DFT results

formula  space group  functional  electron-phonon mass enhancement parameter λ  electron MFP at 300 K [nm]
TiNiB  Cmcm, #63  r2SCAN  0.336  6.329